Simulation summary

Task: estimate the HSE03 result for a neutral Si vacancy defect (Vac_Si) (site 11 of 11) in GeSi11 (Cm) (36-atom cell) (remark: doubtful).
Answer: net spin moment of the cell 2 μB and largest spin moment on one atom 0.200 μB

Q: What does DFT (PBEsol) give for a P-on-O substitution (P_O) (next to 2 Ti) in tetragonal PbTiO3 (P4mm) (under +2% of biaxial strain in the (001) plane, 4.17% P)?
A: The net spin moment of the cell is 1 μB and the largest spin moment on one atom is 0.259 μB.

Q: What does DFT (PBEsol) give for Li substituting for Zn (site 3 of 3) in Mg2Zn3O5 (Cm) (1 in 9) (remark: doubtful: it relaxed to a cell whose proportions differ from the given one's by over 8%)?
A: The net spin moment of the cell is 0.264 μB and the largest spin moment on one atom is 0.029 μB.

Q: What does DFT (PBE) give for a N-on-O substitution (N_O) (site 2 of 6) in Ga4SnSiO10 (Amm2) (10% N)?
A: The net spin moment of the cell is 1 μB and the largest spin moment on one atom is 0.881 μB.

Task: estimate the DFT (PBE) result for a neutral Al vacancy defect (Vac_Al) in a sheet of Al2BN3 (24-atom cell).
Answer: net spin moment of the cell 3 μB and largest spin moment on one atom 0.929 μB

Task: estimate the revTPSS result for a neutral In vacancy (site 1 of 2) in InAl2N3 (Cm) (36-atom cell).
Answer: net spin moment of the cell 3 μB and largest spin moment on one atom 0.463 μB

Q: What does PBE+D2 give for a Ti-on-Sc substitution (Ti_Sc) (site 2 of 2) in Sc4In3N7 (R-3m) (25% Ti) (remark: doubtful)?
A: The net spin moment of the cell is 0.156 μB and the largest spin moment on one atom is 0.076 μB.

Q: What does DFT (PBE) give for a neutral Si vacancy defect (Vac_Si) (6-fold site) in ordered Ge0.5Si2.5N4 (R-3m) (28-atom cell) (remark: doubtful: the moment doesn't fit the electron count, so bands are partly filled on this k-mesh)?
A: The net spin moment of the cell is 0.628 μB and the largest spin moment on one atom is 0.084 μB.

Task: estimate the DFT (PBE) result for a P-on-Te substitution (P_Te) (3-fold site) in a sheet of GeSb2Se2Te2 (1 in 8) (remark: doubtful: the moment doesn't fit the electron count, so bands are partly filled on this k-mesh).
Answer: net spin moment of the cell 0.778 μB and largest spin moment on one atom 0.081 μB

Task: estimate the DFT (PBEsol) result for a neutral As vacancy defect (Vac_As) (site 4 of 4) in In2Ga3PAs4 (Cm) (30-atom cell) (remark: doubtful).
Answer: net spin moment of the cell 0.303 μB and largest spin moment on one atom 0.027 μB

Task: estimate the DFT (PBE) result for a neutral O vacancy (site 2 of 2) in SrCaTi2O6 (I-42m) (40-atom cell) (remark: doubtful: the moment doesn't fit the electron count, so bands are partly filled on this k-mesh).
Answer: net spin moment of the cell 0.529 μB and largest spin moment on one atom 0.044 μB

Task: estimate the DFT (PBE) result for a substitutional Zn impurity at the B site in c-boron nitride (1 out of 27) (remark: doubtful: the moment doesn't fit the electron count, so bands are partly filled on this k-mesh).
Answer: net spin moment of the cell 0.778 μB and largest spin moment on one atom 0.108 μB

Q: What does DFT (PBEsol) give for a Cu-on-Zn substitution (Cu_Zn) in spinel ZnGa2O4 (1 in 4)?
A: The net spin moment of the cell is 1 μB and the largest spin moment on one atom is 0.592 μB.

Q: What does DFT (PBE) give for an In-on-Cd substitution (In_Cd) (next to 3 S and 1 Se) in HgCd2S2Se (P3m1) (25% In) (remark: doubtful)?
A: The net spin moment of the cell is 0.090 μB and the largest spin moment on one atom is 0.022 μB.

Q: What does LAK give for a neutral Hf vacancy defect (Vac_Hf) in ordered Hf0.5Zr0.5O2 (Pc) (24-atom cell)?
A: The net spin moment of the cell is 4 μB and the largest spin moment on one atom is 0.712 μB.

Task: estimate the r2SCAN meta-GGA result for a neutral H vacancy defect (Vac_H) (next to 1 Ca, 1 H and 2 Mg) in CaMg3H8 (Immm) (24-atom cell).
Answer: net spin moment of the cell 0.999 μB and largest spin moment on one atom 0.068 μB